Simulation summary

| compound | symmetry | method | remark | formation enthalpy [eV per atom] |
|---|---|---|---|---|
| orthorhombic Fr2Li2ZnCuPo4 | C222 | BLYP | doubtful: it includes the strain energy of another functional's geometry | -0.65 |
| tetragonal In2GaAsSb2 | I-4m2 | HSE06 | - | -0.26 |
| Lu2Y2GaN5 | R-3m | optB88-vdW | doubtful: the cell isn't fully relaxed | -1.65 |
| PbSi7 | Cmm2 | SCAN+rVV10 | - | 0.24 |
| rhombohedral MgGaAlO4 | R3m | r2SCAN+rVV10 | - | -2.81 |
| SrRuGa3 | I4mm | rev-vdW-DF2 | doubtful: it includes the strain energy of another functional's geometry | -0.32 |
| BaZnInGa2 | Imm2 | vdW-DF-cx | - | -0.43 |
| Nb5Ru | Cmmm | SG4 | - | -0.16 |
| YAuS2 | R-3m | SCAN+rVV10 | - | -1.53 |
| monoclinic ordered MgAsS2Br0.5Cl0.5 | Cm | MACE-MPA-0 (machine-learned potential) | - | -0.88 |
| orthorhombic TaRuZnNi | Pmmm | LDA | - | -0.22 |
| TaRhPt2 | P4/mmm | HSE06 | doubtful: it includes the strain energy of another functional's geometry | -0.84 |
| orthorhombic Ti3Al5 | Pmmm | PBEsol | - | -0.42 |
| monoclinic Rh10SnPb | C2/m | LDA | - | -0.04 |
| trigonal ordered Ga0.5Al1.5NAs | P3m1 | optB88-vdW | - | -0.56 |
| orthorhombic TiNbNi | Ima2 | PBEsol | - | -0.26 |
| MnCo2 | Fd-3m | MS0 | - | -0.07 |
| orthorhombic Nb3N5 | Cmcm | r²SCAN | - | -1.08 |
| Cs2Ag2TiS4 | C222 | LDA | - | -1.15 |
| Au2CdGeTe4 | I-42m | PBEsol | - | -0.07 |
| monoclinic Co2SbAsS2 | P21 | MS1 | - | -0.45 |
| rhombohedral H3OI | R3m | RPA@r2SCAN | - | -0.68 |
| tetragonal Tl2MnCl5Br | I4mm | optB88-vdW | doubtful: it includes the strain energy of another functional's geometry | -1.18 |
| cubic Ti3Cu | Fm-3m | MACE-MPA-0 (machine-learned potential) | - | 0.09 |